Calculated properties

We ran r2SCAN+rVV10 on r2SCAN geometries on cleavage fracture on (11$\bar{2}$0) planes in hexagonal Y (P6$_3$/mmc, #194) (fracture between adjacent planes of atoms initially 1.84 Å apart) (remark: not checked against measurements) and found that its relaxed cleavage energy (sum over both faces, 1×1 cell) is 2.40 J m⁻², its rigid W$_{sep}$ (both faces together, unrelaxed) is 2.47 J m⁻² and its σ$_{max}$ of the rigid traction–separation curve (estimated at the r²SCAN peak position) is 9.69 GPa.
We ran r2SCAN on r2SCAN+rVV10 geometries on a Cl atom (bonded to Mo; one of 2 alike) of intact adsorbed MoO2Cl2 on hydroxylated MgO(111) (13.1 bridging OH/nm²) (surface coverage 1.09 nm⁻²) (remark: a bond of the surface opens; less sure, as electrons probably drifted into a level that the hole pulls down) and found that its Bader charge on Cl in the core-hole state, including the charge of the hole is 0.12 e and its Bader electron gain ΔN of the adsorbate in response to core ionization (overestimates the transferred charge) is 0.25.
When [Pb(H$_2$PO$_4$)(H$_2$O)$_4$]⁺ + H$_2$O ⇌ [Pb(HPO$_4$)(H$_2$O)$_5$] + H⁺ (aq) (ligand, in any protonation state: phosphate) is calculated with r2SCAN-D4/SMD//B3LYP-D4 with 12 explicit outer waters (remark: the same calculation in ωB97M-V/SMD missed its lab check; the method's mean absolute error on like measurements is 2.6 log units), the pKa (25 °C) is -0.1.
We ran transition-state theory on r2SCAN+rVV10 on a single Al adatom on Zn(0001) (remark: this method missed its lab check on barriers; only a scale, as the barrier is under 3 kT) and found that its Γ$_{hop}$ per path in the easiest direction at 25 °C is 6.8e+11 s⁻¹, its Γ$_{hop}$ per path in the easiest direction at 100 °C is 8.9e+11 s⁻¹, its Γ$_{hop}$ per path in the easiest direction at 250 °C is 1.2e+12 s⁻¹ and its Γ$_{hop}$ per path in the easiest direction at 400 °C is 1.4e+12 s⁻¹.
We ran DFT (r2SCAN) on Br trapped at a vacancy in W (Pm-3n) (the lowest of the inequivalent W sites) (remark: not checked against measurements) and found that its log₁₀(N$_{vac}$/N$_{host}$) for a trapped Br fraction of 0.5 at T = 100 °C is -106.8, its log₁₀(N$_{vac}$/N$_{host}$) for a trapped Br fraction of 0.5 at T = 400 °C is -59.5 and its log₁₀(N$_{vac}$/N$_{host}$) for a trapped Br fraction of 0.5 at T = 800 °C is -37.6.
When an F atom (bonded to Si of the surface) of reacted hexafluorobutadiene (split into C4F5 (on Si) and F (on Si)) on OH- and H-passivated Si(100)-2×1 (one of each per dimer, OH lining one side of the row and H the other) (surface coverage 0.85 nm⁻²) is calculated with PBEsol ΔSCF on r2SCAN+rVV10 geometries (remark: not checked against measurements; the surface is metastable, as it has a lower form; other products may be lower), the ΔE$_B$(F 1s) relative to gas-phase C$_4$F$_6$, F bonded to C at 1.35 Å is -3.62 eV.
When the reaction HF(g) → F(surface) + 1/2 H2(g) on GaN(10$\bar{1}$0) slab, initially bare, with F surface coverage of 6.1 atoms per square nanometre (cell area 0.99 nm²) is calculated with rev-vdW-DF2//r2SCAN+rVV10 (remark: not checked against measurements; a rebuilt layer, which a real surface needn't reach), the avg. reaction energy, zero to current coverage is -0.52 eV.
When the surface reaction SiCl$_3$F_ads → SiCl$_3$_ads + F_ads on Ti$_5$Si$_3$(0001), Si/Ti termination is calculated with rev-vdW-DF2 (remark: the program warned about an electronic state; the barrier may be too low, as DFT didn't follow the whole path), the TS F···Si distance (bond cleavage) is 2.31 Å, the magnitude of the TS imaginary frequency with the slab atoms held fixed is 85 cm^-1, the Bader charge on the adsorbate in the transition state (net) is -1.32 e and the ZPE(TS) − ZPE(reactant state) is -0.02 eV.
When the gas-phase protolysis Ti(N(CH3)2)2Cl2 + HI → Ti(N(CH3)2)2ClI + HCl is calculated with transition-state theory with Eckart tunneling on ωB97M-V//ωB97X-D3(BJ) (remark: this method missed its lab check on rates), the log₁₀ of the rate coefficient in cm³ molecule⁻¹ s⁻¹ at 100 °C in the high-pressure limit is -21.0, the log₁₀ of the rate coefficient in cm³ molecule⁻¹ s⁻¹ at 200 °C in the high-pressure limit is -19.5, the log₁₀ of the rate coefficient in cm³ molecule⁻¹ s⁻¹ at 300 °C in the high-pressure limit is -18.5 and the log₁₀ of the rate coefficient in cm³ molecule⁻¹ s⁻¹ at 400 °C in the high-pressure limit is -17.8.
We ran ωB97M-V/SMD//B3LYP-D4 on Si–O bond cleavage in SiF$_3$-OSiH$_3$ (a cluster model of SiO$_2$) by OH⁻ in aqueous solution (no extra explicit H2O, [etchant] = 1 M, associative mechanism) (remark: this method missed its lab check; no saddle was found, so a constrained structure stands in for it; with so few waters the separated reactants lie too high, so the etchant seems too reactive) and found that its electronic energy of the first transition state (Si-O bond formation) relative to the separated reactants is -13.3 kJ/mol.
We ran rev-vdW-DF2//r2SCAN+rVV10 on the etch step (*N)2SiF2 + H(g) → (*N)SiF2• + *NH (H• breaking the Si-N back bond, from the N side; once the site has reacted with 1 HF; the site also has a dative bond to *NH2) on β-Si$_3$N$_4$ (0001) slab with 6.0 surface NH$_2$ and 6.0 surface NH per square nanometer (cell area 1.50 nm²) (remark: r2SCAN+rVV10 missed its lab check on barriers; semilocal DFT tends to lower or remove radicals' barriers) and found that its E$_a$ from the adsorbed state is 0.49 eV and its overall activation barrier (maximum energy increase from any state to a subsequent one) is 0.49 eV.
We ran DFT (r2SCAN) on an O atom (bonded to 3 In and 1 Zn; 3.94 Å from the defect) at interstitial H (charge -1; as H on metal; nearest metals Zn at 1.7 Å, Zn at 1.8 Å, Zn at 2.8 Å, Zn at 3.1 Å and In at 3.5 Å) in non-crystalline In-Zn oxide of metal composition In:Zn = 1:1 (remark: not checked against measurements; a learned potential made the glass; usually not the lowest form at this charge; without the cell's charged background, about 0.2 eV higher per unit of positive charge; with the core hole its sign may differ) and found that its initial-state O 1s core-level binding energy shift relative to the O average in the defect-free film is -0.21 eV and its initial-state contribution to the O 1s binding energy shift, referenced to the same atom with no defect present is -0.07 eV.
When an In atom (bonded to 6 O; to 5 O without the defect; 3.21 Å from the defect) at an O vacancy (charge +2; the missing O was bonded to 2 In and 1 Zn; nearest metals Zn at 2.3 Å, In at 2.5 Å, In at 2.9 Å, Zn at 3.2 Å and In at 3.2 Å) in non-crystalline In-Zn oxide of metal composition In:Zn = 5:1 is calculated with LAK on r2SCAN geometries (remark: such values missed their lab check, which had only other elements; a learned potential made the glass), the indium-115 quadrupolar coupling C_Q is 286 MHz.
When a Ga atom (bonded to 5 O; to 6 O without the defect; 2.20 Å from the defect) at an O vacancy holding two H (charge +2; as one H on metal and a hydroxyl; the missing O was bonded to 3 Ga; nearest metals Ga at 1.9 Å, Ga at 2.2 Å, Ga at 2.3 Å, In at 3.5 Å and Ga at 3.7 Å) in non-crystalline In-Ga oxide of metal composition In:Ga = 1:5 is calculated with LAK on r2SCAN geometries (remark: such values missed their lab check; a learned potential made the glass), the ⁷¹Ga quadrupolar coupling constant C_Q is 7.9 MHz.
We ran DFT (r2SCAN) on hexagonal V$_2$AlC (P6$_3$/mmc, #194) (MAX phase, tensile loading along [10$\bar{1}$0] under uniaxial-stress conditions) and found that its dilatation at 1% applied strain in tension is 0.6 %, its dilatation at 2.5% applied strain in tension is 1.4 %, its dilatation at 5% applied strain in tension is 2.9 %, its dilatation at 7.5% applied strain in tension is 4.3 %, its dilatation at 10% applied strain in tension is 5.7 % and its dilatation at 12.5% applied strain in tension is 7.0 %.
We ran r2SCAN+rVV10 on the band of the Hf-O stretch of OH bonded to Hf (mixed with the bend of OH bonded to Hf; the 3rd highest in wavenumber of 3 such; 2 modes per cell) at the reacting site before the step Hf-O-H* + GaMe3 → Hf-O-GaMe2* + CH4 (earlier: HfCl4 binds at O-H and loses Cl as HCl, then H2O replaces the grafted group's Cl with OH, releasing HCl (three times)) on α-cristobalite SiO2(101) with 4.9 single silanols per nm² (1.6 nm² cell) and found that its average interatomic distance in the bonds that stretch is 2.016 Å, its Cartesian spring constant between the bonded atoms along the internuclear axis is 15.1 eV/Å² and its relative weight of the specified vibration in the band is 61 %.
When a palladium interstitial defect (Pd$_{i}$) in rhombohedral MoS$_2$ is calculated with DD-RSH-CAM (remark: a lower state may be missing; a further charge may be stable; this method missed its lab check), the stable dopant charge state q (the only one) is 0.00 e.
When gaseous SbCl3(NMe3) (name: trichloro(trimethylamine)antimony) is calculated with ωB97M-V//ωB97X-D3(BJ) (remark: not checked against measurements), the vertical ionization potential is 9.12 eV, the adiabatic ionization potential (cation consists of loosely bound fragments) is 7.79 eV, the adiabatic electron affinity (AEA) is 1.54 eV and the first VDE of the corresponding monoanion is 3.52 eV.
We ran HSE06 + one-dimensional multiphonon theory on a vacancy of Si in ZrSiO4 (I41/amd) (net spin 0 μB at charge -2 and 1 μB at charge -3, in a metastable form at charge -2) (remark: one charge is never the lowest (negative U); a lower electronic state was found; the carrier changes its orbital on the way; one vibration describes it poorly; near or past the s-wave limit, so it only shows fast capture; such values missed their lab check badly, and real capture can be far faster) and found that its direct MPE hole capture cross section at 300 K (initial charge -3) is 1.9e-12 cm², its direct MPE hole capture cross section at 150 K (initial charge -3) is 3.5e-12 cm², its direct MPE hole capture cross section at 450 K (initial charge -3) is 1.3e-12 cm², its direct multiphonon rate coefficient for hole capture at T = 300 K into the defect with initial charge q = -3 is 1.1e-05 cm³/s and its apparent activation energy E$_σ$ for hole capture at charge -3, from the cross-section near 300 K is -0.02 eV.
When vacancy-mediated scandium diffusion in tetragonal NbAl$_3$ (I4/mmm, #139) (Al-site species + V_Al pair, chemical-potential range cut off by elemental precipitation or spontaneous vacancies, stability against other compounds not imposed) is calculated with PBEsol on r2SCAN geometries (remark: the same calculation in r2SCAN missed its lab check; diffusion in real samples may be far faster), the activation energy for diffusion including vacancy formation in the niobium-rich limit is 2.91 eV and the activation energy for diffusion including vacancy formation in the aluminum-rich limit is 3.48 eV.
We ran r2SCAN molecular dynamics on the recoil ejection of F from the surface of initially adsorbate-free Al(110) slab with F added at an areal density of 8.9 nm⁻² (F recoil perpendicular to and away from the surface, outermost site, 1 F–Al surface bond, cell area 0.90 nm², 0 K) (remark: this method missed its lab check on differences between elements' cohesive energies) and found that its E$_{th}$ for recoil ejection is 8.36 eV and its recoil threshold in units of the frozen-atom removal energy is 1.18.
We ran binary-encounter-Bethe (BEB) theory on Hartree-Fock orbitals with an ωB97M-V threshold on gaseous TiMeF2 (name: difluoro(methyl)titanium) (remark: not checked against measurements) and found that its total ionisation cross section σ$_{ion}$ for 10 eV electrons is 0.0451 Å² and its total ionisation cross section σ$_{ion}$ for 12 eV electrons is 0.226 Å².
We ran RPBE on r2SCAN geometries on migration of the manganese interstitial in hexagonal Ta$_2$AlC (P6$_3$/mmc, #194) (remark: not checked against measurements) and found that its barrier to migration parallel to the (001) plane is 0.26 eV, its upper limit on the migration energy for diffusion in all three dimensions is 5.80 eV and its dissolution energy of Mn at the rate-limiting saddle point (reference: bulk manganese) is 2.18 eV.
We ran PBE0-D4//rev-vdW-DF2 on solid C8H18S2Te (SMILES CC(C)(C)S[Te]SC(C)(C)C) (molecular solid, C2/c, 2 f.u. per primitive cell) (remark: the same calculation in rev-vdW-DF2 missed its lab check on differences between like compounds; melting and decomposition are ignored) and found that its vapour pressure at 25 °C expressed as log₁₀(p/Pa) is 0.6, its vapour pressure at 50 °C expressed as log₁₀(p/Pa) is 1.9, its vapour pressure at 100 °C expressed as log₁₀(p/Pa) is 3.8, its vapour pressure at 150 °C expressed as log₁₀(p/Pa) is 5.3 and its T$_{subl}$ at p$_{sat}$ = 1 Torr is 329 K.
We ran DFT (r2SCAN) on cubic AlAs (F$\bar{4}$3m, #216) (relaxed [100] tensile loading at a fixed hydrostatic pressure of −2 GPa, stress and strain measured from equilibrium at that pressure) and found that its σ$_{true}$ (tension, ε = 15%) is 13.8 GPa, its σ$_{true}$ (tension, ε = 17.5%) is 16.0 GPa, its σ$_{true}$ (tension, ε = 20%) is 18.1 GPa, its σ$_{true}$ (tension, ε = 22.5%) is 19.9 GPa, its σ$_{true}$ (tension, ε = 25%) is 21.4 GPa and its σ$_{true}$ (tension, ε = 27.5%) is 22.6 GPa.
When an added Rh atom in a-Si$_2$N$_2$O (charge state +3, E$_F$ at midgap, averaged over the lowest-energy site of each cell) is calculated with DD-PBE0 on r2SCAN geometries (remark: not checked against measurements; a learned potential made the glass; the guest binds to a flaw of the glass in some cells), the solution energy (atomic Rh reference) is 2.79 eV.
We ran PBEsol on r2SCAN geometries on interstitial O (1.9 Å into the amorphous HfO2 from the electrode's outer plane; nearest its centre are O at 0.0 Å, Hf at 2.0 Å and Ti at 2.0 Å) in a stack of amorphous HfO2 between TiN(001) electrodes (remark: atoms' shifts narrowly missed their lab check; one small model of the interface; the stack has a lower, rebuilt form; includes a wider rearrangement of the stack; atoms move off their sites) and found that its defect-induced initial-state N 1s binding-energy shift for one atom 2.8 Å from the defect center (higher-valued of 2 site types at that distance) is -0.09 eV, its defect-induced initial-state O 1s binding-energy shift for one atom 3.0 Å from the defect center (lower-valued of 2 site types at that distance) is -0.28 eV, its defect-induced initial-state O 1s binding-energy shift for one atom 3.0 Å from the defect center (higher-valued of 2 site types at that distance) is -0.08 eV, its initial-state N 1s XPS shift produced by the defect at a single atomic site 3.0 Å from its center is 0.03 eV, its initial-state O 1s XPS shift produced by the defect at a single atomic site 3.1 Å from its center is -0.20 eV and its initial-state O 1s XPS shift produced by the defect at a single atomic site 3.3 Å from its center is -0.23 eV.
We ran DD-RSH-CAM on zirconium-site manganese (MnZr) in ordered Hf$_{0.5}$Zr$_{0.5}$O$_2$ (P2$_1$, #4) (ordered phase of the alloy) (remark: this method missed its lab check on levels) and found that its 300 K emission peak width (FWHM) for capture of a CBM electron by the -1 charge state is 0.86 eV.
We ran DD-r2SCAN on the lutetium-lutetium pair (LuHf–LuHf) in monoclinic HfO$_2$ (spin magnetic moments of 1 and 0 μB in charge states +1 and 0, respectively) (remark: from an extrapolated curve; such values missed their lab check) and found that its reorganisation energy λ for q = +1, starting at the q = 0 equilibrium geometry is 1.18 eV and its S$_{HR}$ in charge state +1, from the geometry of charge state 0 is 39.
We ran r2SCAN ΔSCF on r2SCAN+rVV10 geometries on a surface Ga atom (bonded to 5 O; 1.7 Å below the adsorbate-free surface's top heavy atom) beside reacted TaCl5 (split into Cl4Ta (on Ga and O) and Cl (on Ga)) on clean β-Ga$_2$O$_3$(010) slab (surface coverage 0.73 nm⁻²) (remark: its lab check passed, but had no case like this; the surface is metastable, as it has a lower form; other products may be lower) and found that its Ga 2p3/2 relative binding energy (substrate line set to zero) is 0.42 eV, its Ga 2p3/2 BE shift from the substrate line (initial-state part only) is 0.51 eV and its final-state contribution to the Ga 2p3/2 core-level shift relative to the substrate peak is -0.09 eV.
We ran PBEsol with a finer k-mesh on r2SCAN+rVV10 geometries on a shorted parallel-plate capacitor made of (0001)-oriented WZ Al$_{0.75}$Y$_{0.25}$N and (111)-oriented, tantalum-terminated TaC electrodes (single-domain film of 8 cation layers, zigzag-chain ordering of the minority cation, abrupt interfaces, rocksalt TaC coherently strained to the film) (remark: the same calculation in HSE06 missed its lab check; the electrode is strained by up to 6.2%) and found that its n-type Schottky barrier with polarisation pointing away from the interface is 0.63 eV, its electron Schottky barrier height with polarization pointing toward the interface is 0.88 eV, its Schottky barrier for holes Φ$_{Bp}$ (P away from the contact) is 2.10 eV and its Schottky barrier for holes Φ$_{Bp}$ (P toward the contact) is 1.85 eV.
We ran ωB97M-V//r2SCAN+rVV10 on the reaction Zr(CH3COO)3* + F* → ZrF(CH3COO)3(g) at the added Zr atom (originally bonded to 6 F) on β-ZrF4(100) with one added ZrF4 unit (1.54 nm² cell) (remark: not checked against measurements; crowded by its periodic images) and found that its ΔE$_{des}$ of the etch product is 3.82 eV.